Computed values

- Sr4Au4AsP3 (Imm2, #44): PBEsol mean separation ⟨d⟩ between arsenic and its 2 closest neighbors 2.490 angstrom
- Sr2Ca2Zn2Bi3As (Cm, #8): r²SCAN mean separation ⟨d⟩ between arsenic and its 2 closest neighbors 2.657 angstrom, mean separation ⟨d⟩ between bismuth and its 2 closest neighbors 2.823 angstrom
- Cs2SiAsP (Ima2, #46): r²SCAN mean separation ⟨d⟩ between arsenic and its 2 closest neighbors 2.389 angstrom
- BaAs2Bi (C2/m, #12): r²SCAN mean separation ⟨d⟩ between arsenic and its 2 closest neighbors 2.587 angstrom
- B2Al2NAs3 (C2, #5): HSE06 mean separation ⟨d⟩ between arsenic and its 2 closest neighbors 2.129 angstrom
- Sr2Si2As3P (C2, #5): r²SCAN mean separation ⟨d⟩ between arsenic and its 2 closest neighbors 2.351 angstrom, mean separation ⟨d⟩ between phosphorus and its 2 closest neighbors 2.244 angstrom